DFT results

Crystal  Symmetry  Functional  Formation energy [eV/atom]
ZrTa2Si6  C222, orthorhombic  DFT-PBE  -0.51